Computed values

Formula; Space group; Case; experiment; Functional; Remark; Result
IrCo2 (100) surface; Immm; thickness t = 6.4 Å; -; PW91; doubtful; density of states within about 0.2 eV of the Fermi level 2.090 states/eV per atom
CuAl3; P-3m1; (10-10) surface, 7.3 Å film; -; DFT-PBE; -; density of states within about 0.2 eV of the Fermi level 0.313 states/eV per atom
1T-titanium diselenide; P-3m1; -; -; rev-vdW-DF2; -; "density of states within about 0.2 eV of the Fermi level 0.320 states/eV per atom; mean Fermi velocity 4.186 10⁵ m/s"
FeMo2 (11-20) surface; P-3m1; thickness t = 8.7 Å; -; DFT-PBEsol; -; "density of states within about 0.2 eV of the Fermi level 0.932 states/eV per atom; spin polarisation near the Fermi level -4.16 %; largest spin moment on one atom 2.435 μB"
TaWMo; Fmm2; -; -; DFT-PBEsol; -; "density of states within about 0.2 eV of the Fermi level 0.473 states/eV per atom; mean Fermi velocity 7.874 10⁵ m/s"
AuAg2; P-3m1; (10-11) surface, 4.8 Å film; -; DFT-PBEsol; -; density of states within about 0.2 eV of the Fermi level 0.296 states/eV per atom
tetragonal lanthanum dicarbide (100) surface; -; thickness t = 7.8 Å; -; DFT-PBEsol; -; density of states within about 0.2 eV of the Fermi level 0.343 states/eV per atom
manganese distannide; I4/mcm; -; ordered moment = 2.36 μB (CuAl2 (C16) type, for Mn, 77 K, neutron diffraction); DFT (r2SCAN); -; "density of states within about 0.2 eV of the Fermi level 0.456 states/eV per atom; spin polarisation near the Fermi level -14.22 %; largest spin moment on one atom 2.884 μB"